First-principles data

[r2SCAN with the gap of HSE06, with independent particles] rhombohedral In₃AlS₆ in R3: maximum principal long-wavelength index of refraction = 2.71, E0 (Wemple-DiDomenico model) = 5.3 eV